DFT results

HSE06 gives a (010)-oriented surface of KTl2Br3 (Immm, no. 71) (16.4 Å film) a surface energy per unit area of 0.08 J/m^2. MACE-MPA-0 (machine-learned potential) gives a (010)-oriented surface of MoPt5 (Cmmm, no. 65) (5.9 Å film) a surface energy per unit area of 1.54 J/m^2. PBEsol predicts that a (100)-oriented surface of Mg3Ag3Zn2 (Immm, no. 71) (6.7 Å film) has a surface energy per unit area of 1.10 J/m^2. r2SCAN+SOC predicts that a (010)-oriented surface of HfRh6Al5 (Cmmm, no. 65) (18.9 Å film) (remark: doubtful: it includes the strain energy of another functional's geometry) has a surface energy per unit area of 1.89 J/m^2. PBEsol predicts that a (11-20)-oriented surface of dhcp FeH (P63/mmc, no. 194) (5.2 Å film) has a surface energy per unit area of 2.30 J/m^2. r2SCAN predicts that the (100) surface of HgTlCl (P4/nmm) (10.9 Å film) has a surface energy per unit area of 0.20 J/m^2. MACE-MPA-0 (machine-learned potential) gives a (100)-oriented surface of CeTeCl (P4/nmm, no. 129) (6.6 Å film) a surface energy per unit area of 0.37 J/m^2. PBEsol gives the (11-20) surface of LuScO2 (R-3m) (8.6 Å film) a surface energy per unit area of 1.19 J/m^2.